Formula, Space group, Case, Method, Remark, Result
HfNb3Si4, "Pm, No. 6", -, DFT (PBEsol), -, DOS near EF (about ±0.2 eV) 0.507 states/eV per atom
TiMoCN, P3m1, -, DFT-LDA, -, DOS near EF (about ±0.2 eV) 0.360 states/eV per atom
TiNbRu2, "Fm-3m, No. 225", -, DFT-LDA, doubtful, DOS near EF (about ±0.2 eV) 0.852 states/eV per atom
MoCSi, I4mm, +1% biaxial strain in the (001) plane, DFT (PBEsol), -, DOS near EF (about ±0.2 eV) 0.409 states/eV per atom; average vF 4.621 10⁵ m/s; mean in-plane normal stress in the tension-positive convention 3.402 GPa